crystal  space group  case  theory  remark  result
AgPb2Br5  C2/c  -  r2SCAN+SOC  -  Seebeck coefficient at zero doping and T = 900 K 410 μV K⁻¹
MoNbFeO6  P42nm, No. 102  -  r2SCAN+U  -  nearest-neighbour bond length d(Mo–O) 1.89 angstrom; nearest-neighbour bond length d(Nb–O) 1.94 angstrom; nearest-neighbour bond length d(Fe–O) 2.03 angstrom
Mo3Zn2O8  P63mc, No. 186  electron carriers  r2SCAN+U+SOC  The electrons are so heavy that they may hop rather than move in bands, which the calculation assumes  thermopower S with 1e+18 carriers/cm³ at 300 K -809 μV K⁻¹; thermopower S with 1e+19 carriers/cm³ at 300 K -610 μV K⁻¹; thermopower S with 1e+20 carriers/cm³ at 300 K -412 μV K⁻¹; thermopower S with 1e+21 carriers/cm³ at 300 K -212 μV K⁻¹
4H-aluminum nitride  -  holes in the valence band  HSE06+SOC  -  thermopower S with 1e+18 carriers/cm³ at 600 K 730 μV K⁻¹; thermopower S with 1e+19 carriers/cm³ at 600 K 532 μV K⁻¹; thermopower S with 1e+20 carriers/cm³ at 600 K 340 μV K⁻¹; thermopower S with 1e+21 carriers/cm³ at 600 K 178 μV K⁻¹
PdY2BaO5  P4/mbm, No. 127  -  r²SCAN  -  average linear TEC at T = 100 K 7.1 ppm/K; average linear TEC at T = 200 K 10.6 ppm/K; average linear TEC at T = 300 K 11.9 ppm/K; average linear TEC at T = 400 K 12.6 ppm/K; average linear TEC at T = 500 K 12.9 ppm/K; average linear TEC at T = 700 K 13.3 ppm/K
MgTeO3·6H2O  R3  -  r2SCAN+rVV10  -  maximum phonon wavenumber 3462 cm-1; ωLO,max at Γ 3462 cm-1
Laves phase Bi2Rb  -  -  r2SCAN+rVV10  -  one-dimensional rms displacement of Rb atoms at 298 K 0.150 angstrom; one-dimensional rms displacement of Bi atoms at 298 K 0.126 angstrom
Th2S3-type titanium(III) oxide  -  -  r2SCAN+U  -  specific heat capacity at 300 K 0.655 J/(g K)
Cr2CoBaO8  C2/m, No. 12  -  r2SCAN+U  has imaginary modes; without LO-TO splitting  highest Γ-point phonon frequency 978 cm-1
Nb2Sr3Li6O11  Pmma, No. 51  -  r²SCAN  -  rms displacement of Nb along the a axis at 298 K 0.064 angstrom; √⟨u_b²⟩ of Nb at 298 K 0.061 angstrom; u_rms of Nb along c at 298 K 0.063 angstrom; rms displacement of O along the a axis at 298 K 0.088 angstrom; √⟨u_b²⟩ of O at 298 K 0.083 angstrom; u_rms of O along c at 298 K 0.086 angstrom
lanthanum oxyselenide  P-3m1, No. 164  electron carriers  r2SCAN+SOC  -  largest ratio of power factor to scattering time at 300 K 11 ×10¹⁰ W/(m K² s); largest ratio of power factor to scattering time at 600 K 32 ×10¹⁰ W/(m K² s); largest ratio of power factor to scattering time at 900 K 48 ×10¹⁰ W/(m K² s)
La3AgSiS7  P63  at 600 K  r²SCAN  -  median phonon group velocity (heat-carrying modes, minimum-κ direction) 1.8 km/s; κ-weighted median phonon lifetime for transport along the least conductive direction 8.0 ps
VGa3O7  R3m, No. 160  -  r²SCAN  -  NLO coefficient d_powder 4.24 pm/V; largest nonlinear optical coefficient d with fundamental and second harmonic polarised in the same direction 9.68 pm/V; Miller's delta 0.177 pm/V
Ruddlesden–Popper Nb2SrLi2O7  I4/mmm, No. 139  -  r²SCAN  has imaginary modes; without LO-TO splitting  highest Γ-point phonon frequency 793 cm-1
ullmannite-type IrBiTe  -  -  r²SCAN  -  one-dimensional rms displacement of Bi atoms at 298 K 0.064 angstrom; one-dimensional rms displacement of Ir atoms at 298 K 0.059 angstrom; one-dimensional rms displacement of Te atoms at 298 K 0.063 angstrom
Y3NTe3  P21/c  electrons  r2SCAN+SOC  -  thermopower S with 1e+18 carriers/cm³ at 900 K -701 μV K⁻¹; thermopower S with 1e+19 carriers/cm³ at 900 K -509 μV K⁻¹; thermopower S with 1e+20 carriers/cm³ at 900 K -313 μV K⁻¹; thermopower S with 1e+21 carriers/cm³ at 900 K -126 μV K⁻¹
SnTi2CaO6  Amm2, No. 38  holes in the valence band  HSE06+SOC  -  thermopower S with 1e+18 carriers/cm³ at 900 K 702 μV K⁻¹; thermopower S with 1e+19 carriers/cm³ at 900 K 503 μV K⁻¹; thermopower S with 1e+20 carriers/cm³ at 900 K 307 μV K⁻¹; thermopower S with 1e+21 carriers/cm³ at 900 K 129 μV K⁻¹
RhNiTeO6  P42nm, No. 102  -  r2SCAN+U  -  energy above the hull (EAH) 20 meV per atom; density ρ 6.65 g cm⁻³; ΔEf with SOC -1.139 eV atom⁻¹
scotlandite (lead sulfite)  -  -  r²SCAN  -  maximum phonon wavenumber 1003 cm-1; ωLO,max at Γ 1003 cm-1; mean phonon frequency 361 cm-1; Debye temperature θD from the average phonon frequency 692 K; maximum phonon gap width Δω_max 210 cm-1; ZPE 67.1 meV per atom
SrFeAlO4  I-4  -  r2SCAN+U  -  mean phonon frequency ⟨ω⟩ for Sr atoms 113 cm-1; mean phonon frequency ⟨ω⟩ for Fe atoms 284 cm-1; mean phonon frequency ⟨ω⟩ for Al atoms 469 cm-1; mean phonon frequency ⟨ω⟩ for O atoms 433 cm-1
NiAs-type scandium monotelluride  -  Sc 2p core-level photoemission, reference: scandium, in space group 194  r²SCAN  -  binding energy relative to the Fermi level 399.07 eV; chemical shift of the core level 0.77 eV; ΔBE (initial-state contribution) 1.14 eV; final-state screening contribution to the chemical shift -0.37 eV
Re2Zr  P63/mmc, No. 194  -  PBEsol+SOC  -  phonon cutoff energy 32 meV
NaMg(SO4)F·2H2O  P21/m, No. 11  electron carriers  HSE06+SOC  -  largest ratio of power factor to scattering time at 300 K 3.0 ×10¹⁰ W/(m K² s); largest ratio of power factor to scattering time at 600 K 8.4 ×10¹⁰ W/(m K² s); largest ratio of power factor to scattering time at 900 K 15 ×10¹⁰ W/(m K² s)
CrZnSiO5  P-1, No. 2  -  r2SCAN+U  has imaginary modes  maximum imaginary frequency in the phonon spectrum (given as negative) -76 cm-1